DFT results

clean NiAl(110) surface after uptake of 13.0 Br atoms/nm², removal of one surface atom as AlBr3(g), surface unit cell of 0.92 nm² by rev-vdW-DF2//r²SCAN+rVV10 (remark: not checked against measurements; a rebuilt layer, which a real surface needn't reach; an upper bound) → removal energy (at the easiest site found, with any ligands taken from the surface) 0.91 eV
Au3 Y1 (Pmmn), r2SCAN-relaxed structure, a < c < b by DFT-PBEsol → ballistic conductance per area (across the (001) plane) 0.382 ×10¹⁵ S/m², ballistic conductance per area (across the (100) plane) 0.456 ×10¹⁵ S/m², ballistic conductance per area (across the (010) plane) 0.513 ×10¹⁵ S/m², ballistic conductance per area (across the (110) plane) 0.476 ×10¹⁵ S/m², ballistic conductance per area (across the (101) plane) 0.442 ×10¹⁵ S/m², ballistic conductance per area (across the (011) plane) 0.464 ×10¹⁵ S/m²
cubic BAs, As-site C, most stable configuration of each charge state by DFT-r2SCAN (remark: not checked against measurements) → isotropic principal value of the elastic dipole (positive if it expands the crystal) (charge -1, Fermi level at the valence band top) -14.9 eV
bare RuAl (110) substrate, C atom (in C10H9Co2O4; bonded to 2 C and 2 Co) of reacted dicobalt hexacarbonyl tert-butylacetylene (split into C10H9Co2O4 (on Al and Ru), 2 × CO (on Ru) and H (on Ru)), adsorbed at an areal density of 1.00/nm² by r²SCAN on r²SCAN+rVV10 geometries (remark: other products may be lower) → Bader charge of C (ground state) -0.23 e, Bader charge of C (with the core hole, counting its charge) -1.19 e, adsorbate's gain of Bader electrons with the core hole (which overstates the charge transfer) 0.99
Re(0001) with a terrace F coverage of 1.0 nm⁻², etch step *ReF2 + *F → ReF3(g) (the Re is an adatom, and takes F from the terrace), surface unit cell of 1.05 nm² by r²SCAN+rVV10 (remark: not checked against measurements) → reaction energy (to the adsorbed products, before desorption) 0.04 eV
H2O adsorbed on bare GaP(110), coverage 0.80 per nm², intact by r²SCAN+rVV10 (remark: this method missed its lab check) → adsorption energy (negative if bound) -1.09 eV
isolated neutral Na–K atom pair, head-on approach along the lowest potential curve found, at the stated c.m. energy by scalar-relativistic PBE0 (remark: not checked against measurements) → distance of closest approach (at 1 eV) 2.178 Å, distance of closest approach (at 3 eV) 1.848 Å, distance of closest approach (at 10 eV) 1.501 Å, distance of closest approach (at 30 eV) 1.204 Å, distance of closest approach (at 100 eV) 0.855 Å, distance of closest approach (at 300 eV) 0.608 Å
wurtzite GaN doped with 8.33% B on the cation sites, (0001) thin film, in-plane biaxial strain +2%, one Ga44B4N48 quasirandom supercell, homogeneous ferroelectric switching along the path through the planar h-BN-like configuration by DFT (LDA) → spontaneous polarization (half the charge switched along c) 133.3 μC/cm²
wurtzite AlN (P63mc), Al-site As, charge -3, spin 1/2, about C1 symmetry, nucleus: Al with 4 N at 1.84 to 1.92 Å, 2.73 Å from the atom with the most spin by DFT-HSE06 (remark: this charge is never the stable one; the isotropic part lacks core polarization) → principal ²⁷Al hyperfine value (smallest in size) -6.14 MHz, principal ²⁷Al hyperfine value (middle in size) -9.67 MHz, principal ²⁷Al hyperfine value (largest in size) -10.4 MHz
aqueous species CuI(H2O)4⁺, square pyramidal, doublet by B3LYP-D4/C-PCM with no outer waters → O-H bond length of the most positive H 0.974 Å, zero-point energy 260.2 kJ/mol, coordination number of Cu 5
gas-phase reaction SiCl(CH3)3 + HI → SiI(CH3)3 + HCl by PW6B95-D3(BJ)//ωB97X-D3(BJ) → reaction enthalpy at 298 K 15.5 kJ/mol
zinc-blende SiGe (F-43m), interstitial Ni, an ordered alloy, charge 0, atom: Ge with 4 Si at 2.39 to 2.46 Å and 1 Ni at 2.44 Å, 2.4 Å from the defect by r²SCAN ΔSCF (remark: such values missed their lab check; one k-point can split like atoms by about 0.3 eV) → core-level Ge 2p binding-energy shift (relative to the perfect crystal) -0.03 eV, initial-state part of the Ge 2p shift (relative to the perfect crystal) 0.01 eV, final-state (screening) part of the Ge 2p shift (relative to the perfect crystal) -0.04 eV
α-quartz SiO2 (P3221), defect pair of Si-site B and Si-site P, charge -1, spin 1/2, about C1 symmetry, nucleus: B with 4 O at 1.46 to 1.49 Å, part of the defect, 2.83 Å from the atom with the most spin by DD-PBE0 on HSE06 geometries (remark: this charge is never the stable one) → isotropic ¹¹B hyperfine coupling a -5.54 MHz, axial ¹¹B hyperfine coupling b (A∥ = a + 2b) 1.33 MHz, quadrupole coupling eQVzz/h of ¹¹B 0.31 MHz, net spin on the atom (in its Voronoi cell) -0.001 electrons
amorphous In-Ga-Zn oxide (In:Ga:Zn = 1:2:1), In atom (neighbours O at 2.08, 2.13, 2.14, 2.18 and 2.20 Å; H at 2.09 Å; nearest metal Ga at 2.91 Å; 2.09 Å from the defect) at an O vacancy holding two H (charge +1; as H2; the missing O was bonded to 2 In, 1 Ga and 1 Zn; nearest metals Zn at 2.3 Å, In at 2.3 Å, In at 2.5 Å, Ga at 2.5 Å and In at 3.3 Å) by LAK on r²SCAN geometries (remark: a learned potential made the glass; this form is never the stable one in HSE06) → net s spin on the atom (in its PAW sphere) 0.013 electrons, net p spin on the atom (in its PAW sphere) 0.025 electrons, net d spin on the atom (in its PAW sphere) 0.011 electrons
MoSi2-type Ti2Zn, structure optimized with r2SCAN by r²SCAN + Boltzmann transport with a constant mean free path (remark: this method missed its lab check) → ordinary weak-field Hall coefficient at 295 K (negative if electron-like) (field along a) -0.813 ×10⁻¹⁰ m³/C, ordinary weak-field Hall coefficient at 295 K (negative if electron-like) (field along c) -1.01 ×10⁻¹⁰ m³/C, ordinary weak-field Hall coefficient at 295 K (negative if electron-like) (averaged over directions) -0.879 ×10⁻¹⁰ m³/C
Ga1 In1 O4 Zn1 (P2/m), defect pair of O-site F and F at an interstitial site, row-wise ordering of Ga and Zn, pseudo-C1 defect with charge q = +1 and electron spin S = 1/2, O lattice site with a coordination shell of 2 Ga and 2 Zn at ⟨d⟩ = 1.99 Å by r²SCAN on HSE06 geometries → net spin on all the F atoms 0.02 electrons, net spin on all the Ga atoms -0.01 electrons, net spin on all the In atoms 0.00 electrons, net spin on all the O atoms 0.96 electrons, net spin on all the Zn atoms 0.03 electrons
Os1 Si1 (Pm-3m), interstitial Si, most stable open-site configuration found, dumbbells excluded by DFT-r2SCAN → relaxation volume (108-site supercell) 24.9 Å³
interstitial H in a non-crystalline In-Ga-Zn mixed oxide (In:Ga:Zn = 1:1:2 by moles of metal), realization no. 4 of the 162-atom cell by r²SCAN + transition-state theory (remark: a learned potential made the glass; the activation energy is too high, to judge by measurements) → log10 of the defect's diffusivity in cm²/s (at 400 °C, Fermi level at the conduction band minimum, with trapping at charge -1) -11.9
bare Mo(110), reaction Ru(EtCp)2 → Ru(EtCp)* + EtCp* (Ru(EtCp)2 = bis(ethylcyclopentadienyl)ruthenium) at a full inhibitor layer of ethanol (bound by EtOH → C2H5O* + ½ H2; 5.9 per nm²), less one molecule per cell,, 1.54 nm² cell by r²SCAN+rVV10 (remark: not checked against measurements; a spectator ligand has slipped on or left its metal; from a constrained structure, not a true saddle; the reference layer relaxed to a lower form; the top may be a constrained point on the way into the layer) → transition-state energy (relative to the separated reactants) 1.70 eV, activation barrier (from the adsorbed state) 2.43 eV, shift of the transition-state energy by the inhibitor (inhibited less uninhibited surface, each at its best site) 4.18 eV
Sc-doped layered hexagonal GaN (25% of cation sites, layers held flat), on a wurtzite-phase (0001) template at +3% epitaxial strain, single quasirandom Ga36Sc12N48 supercell by HSE06 on r²SCAN+rVV10 geometries (remark: not checked against measurements) → highest filled level relative to the wurtzite film's (aligned at the anions) 0.56 eV, lowest empty level relative to the wurtzite film's (aligned at the anions) 0.30 eV
intermediate species in In–O bond rupture via Cl⁻ attack on In(OH)2(H2O)-OIn(OH)2(H2O) (a molecular model of In2O3) in aqueous medium, 3 further explicit waters, etchant at 1 mol/L, a path on which the metal first binds the new group; at this point: with the bond whole and a new group other than water on the metal by ωB97M-V/SMD//B3LYP-D4 → In-O Wiberg bond order (bond to the leaving group) 0.40, intrinsic atomic orbital charge on the central In 1.46 e, intrinsic atomic orbital charge on the leaving O -0.92 e, In-Cl Wiberg bond order (new bond) 0.61
GeH4 on β-Ga2O3(010) with a fluorinated surface of 2.9 terminal and 8.7 bridging F per nm², molecularly adsorbed at 0.73 per nm² by r²SCAN+rVV10 (remark: the surface is metastable, as it has a lower form) → shortest bond from adsorbate H to surface Ga 1.80 Å, largest change in Ge-H bond length on adsorption 0.065 Å
amorphous In-Zn-O with In:Zn = 1:1, O atom (bonded to 2 In and 1 Zn; 3.65 Å from the defect) at interstitial H (charge -1; as a hydroxyl; nearest metals In at 2.6 Å, Zn at 2.6 Å, In at 2.6 Å, Zn at 2.7 Å and In at 2.9 Å) by LAK on r²SCAN geometries (remark: such values missed their lab check; a learned potential made the glass; it may ionize in a larger cell; metals trap two of the electrons, and in HSE06 such forms are almost never as stable as charge +1; the sign means little, as η is near 1) → quadrupole coupling C_Q of ¹⁷O -5.62 MHz
ZrSi2 (Cmcm), (130) surface, outer planes as cut: Si/Zr/Si/Si at depths of 0.0/0.2/0.3/1.2 Å, axes: 3.7 × 14.8 × 3.7 Å by RPBE//rev-vdW-DF2 (remark: not checked against measurements) → work function 4.06 eV; vs experiment: ZrSi2 (Cmcm): work function = 3.9 eV (approximate mid-value of reported values)